Simulation summary

Calculations on an O atom (bonded to 2 In, 1 Ga and 1 Zn; 3.47 Å from the defect) at an O vacancy (charge +2; the missing O was bonded to 1 In and 3 Zn; nearest metals Zn at 2.0 Å, Zn at 2.1 Å, In at 2.3 Å, Zn at 2.6 Å and In at 3.2 Å) in amorphous InGaZnO$_4$ with LAK on r2SCAN geometries (remark: such values missed their lab check; a learned potential made the glass) yield a quadrupole coupling C_Q of ¹⁷O of -1.50 MHz.